Simulation summary

[MACE-MPA-0 (machine-learned potential)] Li2FeCoO4 in C2/m: bulk modulus B0 = 99 GPa
[optB88-vdW] YInSi2O7 in C2: highest Γ-point phonon frequency of the simulation cell = 1010 cm⁻¹, ΔE_mix vs. C2/m In2Si2O7 and C2/m Y2Si2O7 = 2.288 meV/atom
[DFT (PBEsol)] LiNbS3 in R3c: harmonic mean of the directional hole effective masses = 0.758 mₑ
[HSE06@PBE] (0001) Ga3NO3 surface in P63/m, no. 176, t_film = 7.8 Å: calculated bandgap = 2.06 eV